r2SCAN+rVV10, harmonic gives CLYC (caesium lithium yttrium chloride) a phonon ω_max (r2SCAN+vdW) of 308 cm⁻¹, a wavenumber of the largest-magnitude imaginary phonon at the r2SCAN level including dispersion interactions (negative by convention, 0 if none) of 0 cm⁻¹, a frequency of the lowest-lying optic mode at the Brillouin-zone centre from r2SCAN with van der Waals interactions (negative when imaginary) of 53 cm⁻¹ and an octahedral libration (tilt) frequency from r2SCAN with a dispersion correction (imaginary values given as negative) of 52.6 cm⁻¹.